DFT results

Q: What does r2SCAN+rVV10 give for a free-standing rutile (P42/mnm) SnO2(100) slab with 6 cation layers (2×1 cell, 2 × (O → 2 F) on each face, 30 Å² cell) (remark: not checked against measurements)?
A: The ⟨d(F–cation)⟩ for surface F bound to 1 cation is 1.89 angstrom, the average Bader charge of surface F bonded to 1 cation is -0.68 e, the avg. bond length of surface F (CN = 2) is 2.07 angstrom, the average q_Bader of surface F bound to 2 cations is -0.72 e, the avg. bond length of surface O (CN = 3) is 2.05 angstrom and the average q_Bader of surface O bound to 3 cations is -1.30 e.

Q: What does r2SCAN+rVV10 give for a freestanding (100)-oriented antipolar Pbca Hf0.5Zr0.5O2 thin film with a thickness of 6 cation layers (indexed using lattice parameters 10.0, 5.2 and 5.1 Å, alternating planes of hafnium and zirconium, uptake of 1 HF per 27 Å² cell on each face) (remark: not checked against measurements)?
A: The ⟨d(F–cation)⟩ for surface F bound to 1 cation is 1.96 angstrom, the average Bader charge of surface F bonded to 1 cation is -0.73 e, the avg. bond length of surface O (CN = 2) is 1.97 angstrom, the average q_Bader of surface O bound to 2 cations is -1.21 e, the avg. bond length of surface O (CN = 4) is 2.20 angstrom and the average q_Bader of surface O bound to 4 cations is -1.36 e.